{"compound": "PbZnS2", "space_group": "P3m1", "method": "PBEsol", "heat of formation [eV per atom]": -0.49}
{"compound": "HfTi2VSi4", "space_group": "Pmmm", "method": "r²SCAN", "remark": "doubtful: it includes the strain energy of another functional's geometry", "heat of formation [eV per atom]": -0.42}